Simulation summary

Q: What does r²SCAN+U+rVV10 give for monoclinic Fe2PuCl8 [C2/m]?
A: The average Bader charge of Fe is 1.37 e, the average Bader charge of Pu is 2.18 e and the average Bader charge of Cl is -0.61 e.

Task: estimate the r2SCAN result for tetragonal LaZn2AlGe [P4/nmm].
Answer: size of the Al NMR quadrupolar coupling C_Q 7.62 MHz, max. NQR freq. (Al) 2.29 MHz, principal EFG component V_zz at the Ge site 3.80 ×10²¹ V/m², η_Q(Ge) 0.00, size of the Ge NMR quadrupolar coupling C_Q 18.0 MHz and max. NQR freq. (Ge) 3.00 MHz

Task: estimate the r²SCAN+rVV10 result for orthorhombic Au4BrCl3 [Cmm2].
Answer: ΔE_f -0.25 eV per atom

Q: What does r²SCAN shifted to the HSE06 gap give for monoclinic CuMg(SO4)2 [P21/c]?
A: The direct absorption onset at α = 1 μm⁻¹ is 4.08 eV, the computed onset–gap separation (E_onset − E_gap) is 0.05 eV, the direct absorption onset at α = 10 μm⁻¹ is 4.21 eV, the linear absorption coefficient (direct transitions, 589 nm) is 0.00 per μm and the ideal solar cell efficiency for a 0.5 μm thick absorber with direct absorption only is 0.0 %.